Simulation summary

A 2D sheet of WTe2 was studied in DFT (PBEsol), where its ionization potential equals 4.61 eV. The (11-20) surface plane of hexagonal NbC in P63/mmc (film thickness 6.2 Å) was studied in DFT (PBEsol), where its mean distance to the nearest neighbour equals 2.119 Å, its distance between the film's outermost nuclei equals 4.624 Å and its shortest distance between two atoms equals 2.092 Å. Within PBE+D3(BJ), a 2D sheet of rhombohedral BiInSe3 in R3m (number of layers: 1) is found to have a hole mass (harmonic mean over directions) of 0.442 m_e. orthorhombic Li2In2Ta3NbN8 in C222 was studied in r2SCAN meta-GGA (remark: doubtful: it includes the strain energy of another functional's geometry), where its energy of mixing from LiInTa2N4 and LiInNb2N4 in the I-4m2 structure equals -12.10 meV/atom. Nitrogen incorporated on the oxygen sublattice (N_O) (3-fold site) in monoclinic ZnSnO2 in Pm (25% N doping) was studied in DFT (PBE), where its computed gap between filled and empty levels equals 0.000 eV. The (100) surface plane of orthorhombic HfMoSi in Pnma (film thickness 13.8 Å) was studied in DFT (PBEsol), where its work function equals 3.38 eV. rhombohedral ordered Ga0.4Al0.6As in R3m was studied in PET-MAD-S 1.6+D3(BJ) (machine-learned potential), where its elastic constant C44 equals 35.43 GPa. The (110) surface plane of tetragonal Li2GaPTe in P4/mmm (film thickness 5.1 Å) was studied in PET-OMAD-S (machine-learned potential), where its surface energy equals 0.35 J/m². Within DFT (PBE), chlorine incorporated on the nitrogen sublattice (Cl_N) (site 1 of 4) in monoclinic Hf6ZrN7 in C2/m (14.3% Cl doping) is found to have a density of states within about 0.4 eV of the Fermi level of 0.305 states/eV per atom. A 2D sheet of Sn6TeSSe10 was studied in DFT (PBEsol) (remark: doubtful), where its mean electron effective mass equals 0.31 electron masses. A neutral iron vacancy (V_Fe) in hexagonal Fe2Se3O9 in P63/m (28 atoms per supercell) was studied in PBE+U (remark: not the ground state), where its net spin moment of the cell equals 12 μB and its largest spin moment on one atom equals 4.170 μB. Within DFT (PBE), a neutral Al vacancy (site 4 of 4) in Al4As3Sb in Cm (under +1.2% of biaxial strain in the (10-10) plane (on the ordered crystal's own axes), 32-atom cell) is found to have a computed gap between filled and empty levels of 0.000 eV. The (10-10) surface plane of hexagonal Mo2Ni3P in P63/mmc (film thickness 8.1 Å) was studied in DFT (PBEsol), where its mean distance to the nearest neighbour equals 2.372 Å, its distance between the film's outermost nuclei equals 6.833 Å and its shortest distance between two atoms equals 2.210 Å. Aluminum incorporated on the silicon sublattice (Al_Si) (next to 4 Ge) in orthorhombic ordered Si0.5Ge0.5 in Amm2 (-1.2% biaxial strain in the (100) plane (cubic {110}), 25% Al substitution) was studied in DFT (PBE), where its lattice constant a equals 4.063 Å, its lattice constant b equals 7.839 Å, its lattice constant c equals 11.08 Å, its mean distance from the doped site to its 4 nearest neighbours equals 2.450 Å and its change in volume per atom equals 1.657 %. monoclinic Ni3Sn2Sb2 in C2/m was studied in DFT (PBEsol), where its volume equals 17.8 Å³ per atom. The (110) surface of chalcopyrite CuGaSe2 in I-42d (5.9 Å film) was studied in vdW-DF2, where its ionization potential equals 5.52 eV. Within r2SCAN+D3(BJ), monoclinic AlB3N2P2 in Cm is found to have a mean electron effective mass of 0.74 electron masses. Within DFT (PBE), a neutral Cu-on-Pt antisite in CoPtCu6 in P4/mmm (32-atom cell) (remark: doubtful) is found to have a density of states within about 0.4 eV of the Fermi level of 0.696 states/eV per atom and a spin polarisation near the Fermi level of -54.23 %. Within DFT (PBEsol), the neutral hydrogen interstitial (H_i) in cubic ordered Mg0.75Zn0.25O in Pm-3m (32 atoms per supercell) is found to have a computed widest gap near the Fermi level of 1.381 eV and a computed gap between filled and empty levels of 0.000 eV. Within PET-MAD-S 1.6 (machine-learned potential), Nb3WC4 in Pm-3m is found to have a volume of 11.1 Å³ per atom. The (100) surface of W3Ge2Si4 in Fmm2 (9.2 Å film) was studied in DFT (PBEsol), where its mean distance to the nearest neighbour equals 2.535 Å, its distance between the film's outermost nuclei equals 7.310 Å and its shortest distance between two atoms equals 2.489 Å. The (100) surface plane of monoclinic Te2Se in C2 (film thickness 14.4 Å) was studied in HSE03, where its computed smallest direct gap equals 0.809 eV. Within DFT (PBE), orthorhombic YHfZr2 in Pmm2 is found to have a lattice constant a of 3.308 Å, a lattice constant b of 5.207 Å, a lattice constant c of 5.797 Å, a density of 7.481 g/cm³, a mean distance to the nearest neighbour of 3.190 Å and a mean distance from Zr to its 12 nearest neighbours of 3.283 Å. Within DFT (PBEsol), vanadium incorporated on the titanium sublattice (site 1 of 2) in rhombohedral BaSrTi2O6 in R3m (1 of 8 replaced) (remark: doubtful) is found to have a net spin moment of the cell of 0.333 μB and a largest spin moment on one atom of 0.214 μB. The (100) surface plane of tetragonal LaPdGa3 in I-4m2 (film thickness 6.3 Å) was studied in DFT-LDA, where its density of states within about 0.2 eV of the Fermi level equals 0.600 states/eV per atom. Within DFT (PBEsol), orthorhombic Hf2SnGeO8 in Immm is found to have a static dielectric constant of 18.8. Within DFT-LDA, the (110) surface plane of CsCl-type IrAl (film thickness 8.4 Å) is found to have a work function of 5.31 eV. Within PW91, a slab cut parallel to the (110) plane of MoNiSi (≈10-Å-thick layer, indices in the ordered crystal's lattice basis) is found to have a work function of 4.76 eV. Within LAK, tin incorporated on the tantalum sublattice (Sn_Ta) in trigonal ordered Ta0.5Nb0.5C in P3m1 (1 of 9 replaced) is found to have a density of states within about 0.4 eV of the Fermi level of 0.560 states/eV per atom. The (110) surface plane of B2 PtAl (film thickness 10.9 Å) was studied in DFT-LDA (remark: doubtful: it includes the strain energy of another functional's geometry), where its surface energy equals 1.33 J/m². Within DFT (PBE), tin incorporated on the germanium sublattice (Sn_Ge) in cubic CoGe (1 of 16 replaced) (remark: doubtful: it includes the strain energy of another functional's geometry) is found to have a substitution energy of 0.82 eV. Within DFT (PBEsol), Zn substituting for Ni (site 2 of 2) in CoNi3Si8 in Pmmm (1 in 6) is found to have a substitution energy of 3.27 eV.